| crystal | symmetry | system | method | remark | result | experimental value |
|---|---|---|---|---|---|---|
| hydroxylated rutile SnO2(110), with 4.7 terminal OH and 4.7 bridging OH per nm² | - | ordered monolayer of the aminosilane C14H16F17NSi (O-H* + R-SiMe2(NMe2) → O-SiMe2R* + HNMe2, R = 1H,1H,2H,2H-perfluorodecyl) | BEEF-vdW on rev-vdW-DF2 geometries | not checked against measurements; sensitive to the slab's thickness; a small difference, which magnifies errors | differential reaction energy per molecule from 2.33 to 3.11 molecules/nm² (negative = favorable) 1.2 eV | - |
| Ga-site-doped GaSb (F-43m) with 5.5×10²⁰ Sn atoms per cm³ (3.12% of that sublattice) | - | ordered neutral dopants, r2SCAN+rVV10 lattice parameters of the pristine host, spin-orbit coupling neglected | TASK on r2SCAN geometries | the same calculation in HSE06 missed its lab check; the sampled k-points may miss some valleys | Fermi level position with respect to the valence band edge (EF − Ev) 1.373 eV; absorption-edge blueshift 0.541 eV; optical effective mass of the conduction electrons 0.183 m₀; unscreened plasma frequency 2.04 eV | - |
| pre-reaction complex for the gas-phase abstraction reaction ScBr3 + SiCl3 → ScBr2 + SiBrCl3 | - | doublet state | PBE0-D3(BJ)//ωB97X-D3(BJ) | not checked against measurements | enthalpy change from the free reactants at 298 K -73.0 kJ mol⁻¹ | - |
| vacant O site near the boundary between non-crystalline Y2O3 and non-crystalline SiO2 | - | distance to interface 1 = 2.7 Å, in a-Y2O3, Y coordination number 4 | HISS | one site in one model; the glass itself may hold the carrier; not converged with the cell's size; the same calculation in HSE06 missed its lab check | (-1/-2) charge transition level above the VBM of amorphous Y2O3 5.68 eV | - |
| amorphous In-Ga-Zn-O (In:Ga:Zn = 3:1:2) | - | O atom (bonded to 1 In and 2 Ga; 2.67 Å from the defect) at an O vacancy holding two H (charge 0; as two H on metals; the missing O was bonded to 1 In and 2 Zn; nearest metals Zn at 2.0 Å, In at 2.0 Å, Zn at 2.3 Å, In at 3.2 Å and Ga at 3.5 Å) | r2SCAN | such values missed their lab check; a learned potential made the glass | ¹⁷O QCC (C_Q) 5.20 MHz; electric field gradient asymmetry parameter 0.48 | - |
| cyclic C(CHCH)CHCHCHCH adsorbed on Al-terminated Ni2Al3(10-11) | - | - | rev-vdW-DF2 | this method missed its lab check | formation energy w.r.t. CH4(g) + H2(g) 6.48 eV | - |
| cubic In2O3 | - | C–vacancy complex (C_O–V_O), charge 0, C1 symmetry, further mode above the host's phonon bands: the only one calculated, largest on a C with 4 In as neighbours | r2SCAN | the defect has a further local mode, which wasn't calculated | ω_harm 652 cm⁻¹ | - |
| CuAl2 | I4/mcm | N–vacancy complex (N_i–V_Al) | r2SCAN | - | relaxation volume V_rel calculated with a supercell of 192 lattice sites 3.0 Å^3; shortest defect–Al distance 1.87 Å; offset of the N atom from the centre of the vacant lattice site 2.98 Å | - |
| grain-boundary diffusion of Cl along the Σ11 (332)[1-10] symmetric tilt boundary of fcc Cu | - | - | r2SCAN | this method missed its lab check | [1-10] diffusion activation energy, migration plus any defect formation 0.87 eV; [11-3] diffusion activation energy, migration plus any defect formation 1.50 eV; activation energy in the easiest direction minus the bulk value -0.57 eV; activation energy in the easiest direction minus the bulk value, plus the segregation energy -1.53 eV | - |
| Σ7 (321) symmetric tilt boundary about [-111] in CsCl-type RuAl with titanium in place of ruthenium | - | GB solute coverage = 1.0 atoms nm⁻² | r2SCAN | not checked against measurements | segregation energy relative to the equivalent site in bulk RuAl (negative if bound), most stable site -0.61 eV | - |
| clean Mo(110) surface after addition of 7.2 N/nm² | - | recoil ejection of MoN from the surface, outward normal recoil on the MoN moiety as a whole, bridging ligands shared with neighbours included, surface coordination 10 Mo-Mo/1 Mo-N/2 N-Mo, Mo 1.01 Å down from the highest atom, 0.84 nm² surface cell, 0 K | r2SCAN | this method missed its lab check on differences between elements' cohesive energies | energy cost of removing a neutral MoN group with both fragment and surface held rigid 11.72 eV | - |
| zinc blende GaN with Sb on 16.7% of the cation sites | - | stress-free, one quasi-random Ga40Sb8N48 cell | r2SCAN+rVV10 | not checked against measurements | a-axis lattice constant 4.599 Å | - |
| the reaction Si3H8* → SiH3SiH2* + SiH3* on Ni/Si-terminated NiSi(111) precovered with 1.9 acac per nm² | - | 1.54 nm² cell, acac: acetylacetonate | rev-vdW-DF2 | this method missed its lab check on clean surfaces' barriers; the surface itself rearranges; only an estimate, as no saddle converged | reverse reaction barrier with respect to separately adsorbed products 1.89 eV; ETS − E(gas-phase reactant) 0.20 eV | - |
| alpha-Al2O3 | - | Ga–La complex (Ga_Al–La_Al), lowest-energy structure taken separately for each charge | DD-r2SCAN | its two charges lie on unlike sites or axes; not checked against measurements | E(+1/0) - E_VBM 1.80 eV; pressure coefficient of the (+1/0) transition level relative to the valence band maximum -5 meV/GPa; rate of change with pressure of EC − ET for the (+1/0) level 55 meV/GPa | - |
| amorphous In-Ga-Zn-O (In:Ga:Zn = 1:2:1) | - | Zn atom (neighbours O at 2.01, 2.02, 2.03 and 2.07 Å; nearest metal Ga at 2.73 Å; 2.53 Å from the defect) at an O vacancy holding one H (charge 0; as H on metal; the missing O was bonded to 2 Ga and 1 Zn; nearest metals Ga at 1.7 Å, Ga at 1.9 Å, Zn at 2.6 Å, Ga at 3.0 Å and Ga at 3.2 Å) | LAK on r2SCAN geometries | not checked against measurements; a learned potential made the glass; it may ionize in a larger cell; the isotropic part lacks core polarization; this form is never the stable one in HSE06 | ⁶⁷Zn Fermi contact coupling constant 83.0 MHz; principal ⁶⁷Zn hyperfine coupling constant of smallest magnitude 75.0 MHz; ⁶⁷Zn hyperfine coupling Ayy (intermediate-magnitude principal value) 79.0 MHz; principal ⁶⁷Zn HFCC (largest in magnitude) 94.0 MHz | - |
| Ru(0001), with a quarter layer of O in hcp hollows (2×2) | - | band of the symmetric C-H stretch of CH3 bonded to C (one mode per cell) at the reacting site after the step Pt(MeCp)Me3 → Pt(MeCp)Me2* + Me*, 1.0 nm² cell | rev-vdW-DF2 | not checked against measurements; the product may have lower forms | IR intensity per cell with the field normal to the surface 8.2 km/mol | - |
| transition state of the gas-phase abstraction Ti(N(CH3)2)2Cl2 + H → Ti(N(CH3)2)2Cl + HCl | - | on the S = 1/2 spin surface | ωB97X-D3(BJ) | - | bond-breaking Ti···Cl distance 2.27 Å; breaking-bond Ti-Cl MBO 0.86; length of the forming H–Cl bond 1.60 Å; Mayer's bond order for the nascent hydrogen-chlorine bond 0.41 | - |
| La,W-codoped polar orthorhombic ZrO2 (Pca2₁) with 6.25% La and 3.12% W on the cation sites | - | unstressed, a single quasi-random Zr29La2WO64 supercell, uniform P reversal in which polar and spacer layers trade places | LDA | not checked against measurements | switching barrier Eb 25.3 meV per formula unit; energy of the switched state relative to the initial state, with the dopant sites unchanged 1.8 meV per formula unit; switched charge density along c divided by two (Ps) 54.1 μC/cm2 | - |
| SiCl4* dissociation into SiCl3* and Cl* on the Si-terminated (112) surface of tetragonal MoSi2 with 5.6 preadsorbed I atoms per nm² | - | 1.24 nm² surface supercell | optB88-vdW//rev-vdW-DF2 | the same calculation in rev-vdW-DF2 missed its lab check on clean surfaces' barriers; the barrier may be too high, as the path starts above the reactants' lowest state; the surface itself rearranges; the layer rearranges into a higher form than its reference, and a lower one may exist; the search may have missed a lower arrangement of the layer; it binds differently on the clean surface | transition-state destabilization relative to the clean surface, both energies referenced to the gas (positive = less stable) 1.37 eV | - |
| Pt(335) | Fm-3m | off-cut from (111), not reconstructed | LDA on rescaled PBEsol geometries | not checked against measurements | work function Φ 5.94 eV | Pt (Fm-3m): work function = 5.4 eV |
| Bi_4 cluster adsorbed on a freestanding MoS2 monolayer with a top-side S vacancy concentration of 1/16 | - | most stable configuration found, no reaction with the surface | PBEsol | the same calculation in r2SCAN+rVV10 missed its lab check | binding energy per atom relative to free atoms (positive = bound) 2.68 eV | - |
| amorphous In-Ga-Zn-O (In:Ga:Zn = 4:2:3) | - | Zn atom (bonded to 4 O; 3.87 Å from the defect) at an O vacancy holding one H (charge -1; as H on metal; the missing O was bonded to 2 In and 2 Zn; nearest metals In at 1.7 Å, In at 2.1 Å, Zn at 2.3 Å, Zn at 2.3 Å and In at 3.2 Å) | r2SCAN | not checked against measurements; a learned potential made the glass; metals trap two of the electrons, and in HSE06 such forms are almost never as stable as charge +1; without the cell's charged background, about 0.2 eV higher per unit of positive charge; with the core hole its sign may differ | initial-state contribution to the Zn 1s binding energy shift from the average over Zn atoms in the defect-free film -0.34 eV; initial-state Zn 1s core-level binding energy shift relative to the same atom in the defect-free structure -0.14 eV | - |
| (2×1)-reconstructed Si(100) carrying one Cl on every dimer atom | - | etch step (*Si)2(*SiCl)SiCl + Cl(g) → (*Si)(*SiCl)SiCl2 + *Si• (Cl• breaking the Si-Si back bond; biaxially strained by -2%), surface unit cell of 1.14 nm² | HSE06-D3(BJ)//r2SCAN+rVV10 | this method missed its lab check on barriers; a barrierless path may exist; a lower path may exist; semilocal DFT tends to lower or remove radicals' barriers; the saddle may be that of another motion | energy barrier from the start of the reaction path 0.21 eV | - |
| InF3(01-12) | - | ligand transfer F* + HI → I* + HF, which hands I to a top In atom (originally bonded to 6 F), 1.17 nm² cell | r2SCAN+rVV10 | not checked against measurements | energy of the most stable bound configuration located relative to reactants at infinite separation -1.79 eV; reaction energy from the most strongly bound state found to the separated products 1.20 eV | - |